DFT results

the reaction SiHOC(CH3)(CHC(CH3)(O))* → acac* + SiH* on Ru(10-15), acac: acetylacetonate | RPBE//rev-vdW-DF2 (remark: not checked against measurements; a bond is so stretched that an adsorbate may be little more than its pieces) | reaction energy (each species adsorbed separately): -0.74 eV